Computed values

amorphous Al2O3 with 7.2 OH groups/nm², surface Al atom (bonded to 4 O; 2.9 Å below the adsorbate-free surface's top heavy atom) beside reacted CF2 (turned into CH2F2O (with H2O from the slab, with no bond to the surface)), adsorbate coverage of 0.90 per nm² / HSE06 ΔSCF on r²SCAN+rVV10 geometries (remark: its lab check passed, but had no case like this; one small patch, and a learned potential made the glass; the surface is metastable, as it has a lower form; its calibration, in a metal, may not carry over; other products may be lower) / core-level Al 2p3/2 binding energy (from the vacuum level of the adsorbate-free surface, calibrated to one measured line) 79.51 eV
bare Al(111) slab, surface Al atom (bonded to 9 Al, and to W of the adsorbate; level with the adsorbate-free surface's top heavy atom; Al-Al 2.78 to 2.86 Å, Al-adsorbate W 3.11 Å) beside reacted WF6 (split into F5W (on Al) and F (on Al)), adsorbate coverage of 0.91 per nm² / RPBE ΔSCF on r²SCAN+rVV10 geometries (remark: its lab check passed, but had no case like this; other products may be lower) / core-level Al 2p3/2 binding energy (from the Fermi level, calibrated to one measured line) 72.56 eV / core-level Al 2p3/2 binding-energy shift (relative to the substrate's own line) -0.08 eV
bare NiAl(110) surface, surface Al atom (bonded to 6 Ni and 2 Al, and to C of the adsorbate; 0.2 Å above the adsorbate-free surface's top heavy atom) beside intact adsorbed CF3, adsorbate coverage of 1.08 per nm² / RPBE ΔSCF on r²SCAN+rVV10 geometries (remark: its lab check passed, but had no case like this; its calibration, in a metal, may not carry over; at best metastable, as a reacted form is lower) / core-level Al 2p3/2 binding energy (from the Fermi level, calibrated to one measured line) 72.33 eV
α-cristobalite SiO2(101) with 4.9 single silanols per nm², Al atom (in C6H19AlN3; bonded to 3 N, and to O of the surface) of reacted Al(NMe2)3 (turned into C6H19AlN3 (with H from the slab, on O)), coverage 0.61 per nm² / HSE06 ΔSCF on r²SCAN+rVV10 geometries (remark: its lab check passed, but had no case like this; its calibration, in a metal, may not carry over; other products may be lower) / core-level Al 2p3/2 binding energy (from the vacuum level of the adsorbate-free surface, calibrated to one measured line) 79.02 eV
bare RuAl(110), surface Al atom (bonded to 6 Ru and 3 Al, and to C and Mo of the adsorbate; level with the adsorbate-free surface's top heavy atom; one of 2 alike) beside intact adsorbed Mo(CO)6, coverage 1.00 per nm² / RPBE ΔSCF on r²SCAN+rVV10 geometries (remark: its lab check passed, but had no case like this; its calibration, in a metal, may not carry over; at best metastable, as a reacted form is lower) / core-level Al 2p3/2 binding energy (from the Fermi level, calibrated to one measured line) 72.20 eV
AlN(0001) with 0.75 F per top-layer Al atom, surface Al atom (bonded to 3 N, and to Cl of the adsorbate; 1.8 Å below the adsorbate-free surface's top heavy atom) beside reacted SiCl4 (split into Cl3Si (on F) and Cl (on Al)), adsorbate coverage of 1.00 per nm² / r²SCAN ΔSCF on r²SCAN+rVV10 geometries (remark: its lab check passed, but had no case like this; the slab has an unscreened polarization field; the slab's own field lowers the top's lines by roughly 0.55 eV against the substrate's; its calibration, in a metal, may not carry over; other products may be lower) / core-level Al 2p3/2 binding energy (from the vacuum level of the adsorbate-free surface, calibrated to one measured line) 80.63 eV